First-principles data

When Rh(CH₃)(PF₃)₂(a) → Rh(PF₃)₂(a) + CH₃(a) on the rhodium (211) surface is calculated with rev-vdW-DF2, the Rh-C separation at the saddle point for the dissociating bond is 2.30 Å, the ν‡ (magnitude of the imaginary frequency, fixed slab) is 298 1/cm, the net QTAIM charge on the adsorbate in the transition state is -0.31 e and the ZPE correction to E_a,fwd is 0.00 eV.